First-principles data

AM05 gives FeBiTe (space group P21/c, no. 14) (same cell size and shape as FeSbTe) (remark: doubtful: the gap is so narrow that the bands may be inverted) a hole effective mass (harmonic mean over directions) of 0.485 mₑ.
MVS gives PbS2 (space group P63mc, no. 186) a hole effective mass (harmonic mean over directions) of 0.850 mₑ.
r2SCAN+D3(BJ) predicts that GaYN2 (space group P-3m1, no. 164) has a hole effective mass (harmonic mean over directions) of 0.798 mₑ.
mBJ predicts that BaCa3Mg4Sb4H4 (space group I4mm, no. 107) has a hole effective mass (harmonic mean over directions) of 0.550 mₑ.
rVV10 gives C9H6AuClN3PS3 (space group P-1) (at 2 GPa) a hole effective mass (harmonic mean over directions) of 1.598 mₑ.
GGA-PBEsol predicts that SrCaFeN2 (space group C2/m) (-1.5% uniaxial strain along [100]) has a hole effective mass (harmonic mean over directions) of 0.914 mₑ, a largest single-site spin moment (m_max) of 2.080 Bohr magnetons, a strain energy of 0.550 meV atom⁻¹ and a uniaxial stress (+ tensile, − compressive) of -0.570 GPa.
r2SCAN meta-GGA gives chalcopyrite CdSnP2 (space group I-42d) (+1% biaxial strain in the (100) plane) a hole effective mass (harmonic mean over directions) of 0.149 mₑ, a strain energy of 1.248 meV atom⁻¹ and a half-trace of the in-plane stress tensor (compression negative) of 0.845 GPa.
HSEsol predicts that Zn3HgSe4 (space group Pmm2, no. 25) (remark: doubtful) has a hole effective mass (harmonic mean over directions) of 0.273 mₑ.
r2SCAN meta-GGA predicts that NaZnSeH (space group R-3m, no. 166) has a hole effective mass (harmonic mean over directions) of 0.634 mₑ.
rev-vdW-DF2 predicts that Cu2CrS4 (space group I-42m, no. 121) (remark: doubtful: the gap is so narrow that the bands may be inverted) has a hole effective mass (harmonic mean over directions) of 0.742 mₑ.
GLLB-SC predicts that GeClBr (space group C2/m, no. 12) (at p = 4 GPa) has a hole effective mass (harmonic mean over directions) of 1.058 mₑ.
r2SCAN meta-GGA predicts that Sc2S3 (space group Fddd, no. 70) has a hole effective mass (harmonic mean over directions) of 0.483 mₑ.
HSE06 hybrid DFT gives HgZnO2 (space group R-3m, no. 166) (-2.4% equibiaxial strain in (10-10), other strain components zero) (remark: doubtful) a hole effective mass (harmonic mean over directions) of 1.142 mₑ.
rev-vdW-DF2 predicts that SnS2 (space group R-3m) (+0.5% biaxial strain in the (10-10) plane) (remark: doubtful) has a hole effective mass (harmonic mean over directions) of 1.027 mₑ.
rVV10 gives CBrN (space group P4/nmm, no. 129) (remark: doubtful) a hole effective mass (harmonic mean over directions) of 1.863 mₑ.
LAK predicts that InGaO3 (space group Cmc21) (+2% biaxial strain in the (010) plane) has a hole effective mass (harmonic mean over directions) of 1.713 mₑ.
rVV10 predicts that C2H6IAs (space group Pbca, no. 61) has a hole effective mass (harmonic mean over directions) of 2.760 mₑ.
MS2 predicts that PbBiSe2F (space group P4/nmm) (on the lattice of BaBiSe2F) has a hole effective mass (harmonic mean over directions) of 0.198 mₑ and a median of the energy distribution of optical transitions of 2.025 eV.
rVV10 predicts that C4H5N2O3P (space group P21/c, no. 14) (remark: doubtful) has a hole effective mass (harmonic mean over directions) of 2.648 mₑ.
GGA-PBEsol gives Ba3SrFe2O9 (space group P-3m1, no. 164) (remark: doubtful) a hole effective mass (harmonic mean over directions) of 2.025 mₑ.
r2SCAN meta-GGA predicts that Cd5OTe4 (space group I-4m2, no. 119) (uniaxially strained by -3.6% along [001], zero transverse strain) has a hole effective mass (harmonic mean over directions) of 0.699 mₑ, a strain energy of 7.081 meV atom⁻¹ and a uniaxial stress (+ tensile, − compressive) of -2.095 GPa.
GGA-PBEsol predicts that Mg5BeNiS8 (space group Immm, no. 71) (remark: doubtful: the gap is so narrow that the bands may be inverted) has a hole effective mass (harmonic mean over directions) of 0.753 mₑ.
HSE06 hybrid DFT predicts that LiGaSTe (space group Cc, no. 9) (remark: doubtful) has a hole effective mass (harmonic mean over directions) of 0.550 mₑ.
GGA-PBEsol predicts that SrAg2S2 (space group I41/amd, no. 141) (+0.75% [100] uniaxial strain) has a hole effective mass (harmonic mean over directions) of 0.412 mₑ, a strain energy of 0.198 meV atom⁻¹ and a uniaxial stress (+ tensile, − compressive) of 0.442 GPa.